Simulation summary

| Crystal | System | Method | Remark | net areal density of Ir atoms added per cycle at 200 °C [atoms/nm²] | net areal density of Ir atoms added per cycle at 400 °C [atoms/nm²] |
|---|---|---|---|---|---|
| thermal ALD of Ir on Ir(211) using IrF6 and H2 | doses: 10 Pa for 2 s then 100 Pa for 10 s, with 5 s purges | a mean-field microkinetic model on r2SCAN+rVV10//rev-vdW-DF2 (worse than guessing on published processes) | this model missed its lab check; every site acts as a step edge in the model; etching; that may be false, as this functional puts deposition too far uphill | -0.87 | -36000 |